Calculations on As2 Ga4 P1 Sb1 in R3m with PBEsol yield a shear modulus (Hill average) of 38.31 GPa, a Young's modulus (Hill average) of 96.22 GPa, an elastic constant C11 of 120.8 GPa, an elastic constant C12 of 42.49 GPa, an elastic constant C13 of 32.37 GPa and an elastic constant C33 of 135.3 GPa.

With HSE06, we obtain for Au2 Cs1 O4 Rb1 in Amm2 (external pressure of 1 GPa) a calculated band gap of 3.3 eV.

With r2SCAN, we obtain for SrLaPdIn in F-43m a density of states within about 0.2 eV of the Fermi level of 0.769 states/eV per atom, a mean Fermi velocity of 4.207 10⁵ m/s, a Drude plasma energy (mean over directions) of 4.052 eV and a resistivity times mean free path, ρλ (mean over directions) of 15.77 10⁻¹⁶ Ω m².

Calculations on Cu1 Rb1 Te1 in P63/mmc with PBEsol yield a calculated smallest direct gap of 0.564 eV.

With PBE0+SOC, we obtain for Al1 N6 Sc1 Y4 in C2/m a calculated band gap of 2.0 eV.

With PBEsol, we obtain for SrMgO2 in P3121 a volume of 15 Å³ per atom.

With HISS, we obtain for SrNiAuCd in R3m (+4.5% biaxial strain in the (11-20) plane) (remark: without LO-TO splitting) a highest zone-center phonon of 189 cm⁻¹.

With OFR2, we obtain for Si1 Zn1 Zr1 in P-6m2 a formation energy of -0.6 eV per atom.